Computed values

MnAl3 in P42/mnm by PET-OMat-S (machine-learned potential) -> K0 98 GPa
Au1 Mg1 N1 Ni2 in P4/mmm, tetragonal by DFT-PBEsol -> K0 171 GPa
As1 In6 N2 P1 Sb2 in Cm, monoclinic by DFT-r2SCAN -> K0 61 GPa
chalcopyrite BeSiAs2 in I-42d by DFT-PBEsol -> K0 82 GPa
Cd7HgSe7Te in P3m1 by DFT-PBEsol -> K0 50 GPa
CaRhPtGa2 in P4/nmm by DFT-PBEsol -> K0 117 GPa
In7GaS8 in Cm by PET-OMat-S+D3(BJ) (machine-learned potential) -> K0 30 GPa
La2 Ni3 Ru1 Si4 in P-4m2, tetragonal by DFT-HSE06 -> K0 134 GPa
KNbO3 in R-3 by DFT-PBEsol -> K0 78 GPa; vs experimental value: KNbO3 (perovskite, Amm2): bulk modulus 138 GPa
Hf1 Mg2 O6 Ti1 in R3, rhombohedral by SevenNet-0+D3(BJ) (machine-learned potential) -> K0 168 GPa
La3Y2LuO9 in P3m1 by DFT-PBEsol -> K0 106 GPa
ordered Sn0.125Ge0.6875Si0.1875 in Pm, monoclinic by PET-MAD-S 1.6 (machine-learned potential) -> K0 62 GPa
Co3 Fe1 Ge1 in Cmcm, orthorhombic by SevenNet-l3i5 (machine-learned potential) -> K0 217 GPa
Ge1 Mo4 Si2 V1 in I4/mcm, tetragonal by PET-OMat-S (machine-learned potential) -> K0 219 GPa
NbVMn2 in P4/mmm by SevenNet-0 (machine-learned potential) -> K0 214 GPa
B2NP in P-4m2 by PET-OMat-S (machine-learned potential) -> K0 221 GPa